DFT results

Formula & System & Functional & Remark & ΔG‡(25 °C, largest rise from reactants or any earlier minimum) [kJ mol⁻¹] \\
\hline
the aqueous oxidation of the Si-Sb bond of SiH2(OH)-SbH2 (a cluster model of antimony-doped silicon) by H2O2 with HF & 3 further explicit waters, etchant at 1 mol/L, its parts already together, a second alternative to the lowest path found, multistep oxidation & LC-ωPBE-D3(BJ)/SMD//B3LYP-D4 & this method missed its lab check & 120.4 \\